First-principles data

the fifth transition state in the aqueous cleavage of the Si-N bond of Si(NH2)2(OH)-N(SiH3)2 (a cluster model of silicon nitride) by HF with HCl (3 further explicit waters, etchant at 1 mol/L, its parts already together, associative path; at this point: H transfer) was studied in ωB97M-V/SMD//B3LYP-D4, where its Wiberg bond order between the central Si and the leaving N equals 0.53, its IAO atomic charge at the Si centre equals 1.79 e and its net atomic charge of the leaving N from IAO population analysis equals -1.24 e.
Within harmonic transition-state theory on rev-vdW-DF2, Hf(HCl)NCl* formation from Hf(NH)Cl2* on Hf/N-terminated HfN(100) (remark: this method missed its lab check on barriers) is found to have a 200 °C forward rate constant, log10(k/s⁻¹) of -18.3, a 300 °C forward rate constant, log10(k/s⁻¹) of -12.7, a 400 °C forward rate constant, log10(k/s⁻¹) of -8.7 and a lg(k_rev/s⁻¹) at 300 °C of 11.2.